DFT results

TiGeSi (Imm2, orthorhombic) by BEEF-vdW → volume 15.2 Å³/atom
ε1-Cu3Ge (Pmmn, orthorhombic), -1% uniaxial strain parallel to [001] by r2SCAN+D3(BJ)-ATM → volume 12.2 Å³/atom